HfZrO4 [#7], complex of a F dopant on an O site and a La dopant on a Hf site, polar orthorhombic phase, Hf and Zr in alternate (001) planes, charge +1, spin 1/2, on the O site with 1 Hf and 2 Zr at a mean 2.11 Å, about C1 symmetry, nucleus: La with 7 O at 2.29 to 2.98 Å and 1 F at 2.45 Å, part of the defect, 2.32 Å from the atom with the most spin by HSE06 (remark: a lower, rearranged state exists; the isotropic part lacks core polarization) => smallest-magnitude principal value of the HFC tensor A(¹³⁹La) 63.1 MHz, intermediate-magnitude principal value of the HFC tensor A(¹³⁹La) 63.9 MHz, eigenvalue of the ¹³⁹La hyperfine interaction tensor with the largest absolute value 207 MHz
monoclinic ZrO2 [#14], complex of a La dopant on a Zr site and a N dopant on an O site, charge +3, spin 1/2, on the O site with 3 Zr at a mean 2.09 Å, about C1 symmetry, nucleus: La with 6 O at 2.21 to 2.43 Å and 1 N at 3.00 Å, part of the defect, 3.0 Å from the atom with the most spin by HSE06 (remark: the isotropic part lacks core polarization) => smallest-magnitude principal value of the HFC tensor A(¹³⁹La) -2.65 MHz, intermediate-magnitude principal value of the HFC tensor A(¹³⁹La) -3.69 MHz, eigenvalue of the ¹³⁹La hyperfine interaction tensor with the largest absolute value -4.13 MHz
A-La2O3, complex of a Ge dopant on a La site and a N dopant on an O site, charge +1, spin 1/2, on the O site with 4 La at a mean 2.39 Å, about C1 symmetry, nucleus: La with 6 O at 2.36 to 2.69 Å and 1 N at 2.73 Å, 2.73 Å from the atom with the most spin by HSE06 (remark: this charge is never the stable one; the isotropic part lacks core polarization) => smallest-magnitude principal value of the HFC tensor A(¹³⁹La) 24.4 MHz, intermediate-magnitude principal value of the HFC tensor A(¹³⁹La) 25.1 MHz, eigenvalue of the ¹³⁹La hyperfine interaction tensor with the largest absolute value 71.0 MHz
corundum (Al2O3), complex of a La dopant on an Al site and an O vacancy defect, charge +1, spin 1/2, about C1 symmetry, nucleus: La with 10 O at 2.15 to 3.00 Å, part of the defect, 2.99 Å from the atom with the most spin by HSE06 (remark: the isotropic part lacks core polarization) => smallest-magnitude principal value of the HFC tensor A(¹³⁹La) 470 MHz, intermediate-magnitude principal value of the HFC tensor A(¹³⁹La) 473 MHz, eigenvalue of the ¹³⁹La hyperfine interaction tensor with the largest absolute value 699 MHz